SrMg6Zn6 (Immm); r²SCAN; heat of formation: -0.14 eV/atom
Cu4 Ho3 Si4 (Immm); r²SCAN; heat of formation: -0.69 eV/atom
In5 La1 Zn1 (P4/mmm); r²SCAN; heat of formation: -0.33 eV/atom
C1 Fe6 Zn2 (P4/mmm); r²SCAN; heat of formation: 0.08 eV/atom
Ce1 Cl8 Cu2 Na1 (P-1); r2SCAN+U; heat of formation: -1.53 eV/atom
Mo1 Rh1 Zr6 (I4/mmm); r²SCAN; heat of formation: -0.20 eV/atom
C12 Dy8 Rh5 (C2/m); r²SCAN; heat of formation: -0.53 eV/atom
F6 K2 Li1 Sn1 (R-3m); r²SCAN; heat of formation: -2.87 eV/atom
Ca1 Pa1 Rb2 S4 (P2/m); r2SCAN+rVV10; heat of formation: -1.95 eV/atom
La3Ni7Ag2 (R-3m); r²SCAN; heat of formation: -0.19 eV/atom
Al1 Ga2 Sr3 (P21/c); r²SCAN; heat of formation: -0.36 eV/atom
Al2 Cr1 Cu1 Ir2 V2 (P-4m2); r²SCAN; heat of formation: -0.54 eV/atom
Ca4Y3S8 (C2/m); r²SCAN; heat of formation: -2.38 eV/atom
Mg1 Pt5 Sc1 Si2 (P4/mmm); r²SCAN; heat of formation: -0.92 eV/atom
Ni1 Rh1 Ta2 (I4/mmm); r²SCAN; heat of formation: -0.32 eV/atom
P1 Sr3 (Pnma); r2SCAN+rVV10; heat of formation: -0.73 eV/atom